DFT results

compound; symmetry; theory; result
BaNiCuGa; R3m, No. 160; r2SCAN; "average Ba Bader charge 1.16 e; average Ni Bader charge -0.56 e; average Cu Bader charge -0.41 e; average Ga Bader charge -0.19 e"
Sc8GeP3Te4; R-3m; r2SCAN; "average Sc Bader charge 1.63 e; average Ge Bader charge -1.96 e; average P Bader charge -1.95 e; average Te Bader charge -1.30 e"
Ca₁₁Pd₄Ag₉; Cmmm, No. 65; r2SCAN; "average Ca Bader charge 1.34 e; average Pd Bader charge -1.28 e; average Ag Bader charge -1.07 e"
Ba9Mg4H; I4/m; r2SCAN; "average Ba Bader charge 0.77 e; average Mg Bader charge -1.53 e; average H Bader charge -0.82 e"
BaAg₈Zn₄; I4/mmm, No. 139; r2SCAN; "average Ba Bader charge 1.25 e; average Ag Bader charge -0.22 e; average Zn Bader charge 0.13 e"
Ta₃Ru₅B₂; P4/mbm, No. 127; r2SCAN; "average Ta Bader charge 1.38 e; average Ru Bader charge -0.72 e; average B Bader charge -0.28 e"
Cs₆H₂ClF₃; C2/m, No. 12; r2SCAN+rVV10; "average Cs Bader charge 0.84 e; average H Bader charge -0.76 e; average Cl Bader charge -0.84 e; average F Bader charge -0.89 e"
Na2Cu2UTe4; C2/m; r2SCAN+rVV10; "average Na Bader charge 0.86 e; average Cu Bader charge 0.19 e; average U Bader charge 1.70 e; average Te Bader charge -0.95 e"
Mn₃Ru; Cmcm, No. 63; r2SCAN; "average Mn Bader charge 0.35 e; average Ru Bader charge -1.04 e"
HoCo₄B₄; P4₂/nmc, No. 137; r2SCAN; "average Ho Bader charge 1.70 e; average Co Bader charge 0.00 e; average B Bader charge -0.42 e"
Ti₄MnRu₅; P4/mmm, No. 123; r2SCAN; "average Ti Bader charge 1.45 e; average Mn Bader charge 0.66 e; average Ru Bader charge -1.29 e"
MnPd7Sb2Te2; I4/mmm; r2SCAN; "average Mn Bader charge 0.95 e; average Pd Bader charge -0.31 e; average Sb Bader charge 0.54 e; average Te Bader charge 0.07 e"
AuSb₂O₆; P4₂/mnm, No. 136; r2SCAN; "average Au Bader charge 1.07 e; average Sb Bader charge 3.05 e; average O Bader charge -1.20 e"
SrLa₇; Immm, No. 71; r2SCAN; "average Sr Bader charge 0.98 e; average La Bader charge -0.14 e"
La₄MnGa₁₂; Im3̄m, No. 229; r2SCAN; "average La Bader charge 1.32 e; average Mn Bader charge 0.39 e; average Ga Bader charge -0.47 e"
Y₂CuSi; Amm2, No. 38; r2SCAN; "average Y Bader charge 1.60 e; average Cu Bader charge -1.43 e; average Si Bader charge -1.77 e"